{"formula": "H at a subsurface interstitial site of Ru(10-11)", "case": "H coverage 10.6 atoms/nm² (7 per cell), most weakly bound atom at its most stable site 2.15–4.3 Å below the surface, the rest staying adsorbed", "xc": "rev-vdW-DF2", "lowest of the three H normal-mode frequencies in a rigid host [cm⁻¹]": 838, "H vib. freq. (fixed host, 2nd highest of 3 modes) [cm⁻¹]": 954, "highest of the three H normal-mode frequencies in a rigid host [cm⁻¹]": 985}
{"formula": "the transition state for diffusion of H into the Al-terminated NiAl(100) surface", "case": "1.5 H atoms/nm², between its most stable site on the surface and that up to 2.15 Å deep", "xc": "rev-vdW-DF2", "vibrational wavenumber of H in the frozen host (lower of two modes normal to the path) [cm⁻¹]": 1025, "wavenumber ν̃ of the higher of two localised H modes across the path in a static lattice [cm⁻¹]": 1441}